Compound & Case & Theory & Final-state N–Si bond length (new bond) [Å] \\
\hline
4H-SiC(11-20) with an adlayer of H & reaction NH3(g) + H* → NH2* + H2(g) (exchange with a surface group; the two bonds swap partners) at a surface Si atom, computational cell spanning 1.07 nm^2 & r²SCAN+rVV10 & 1.73 \\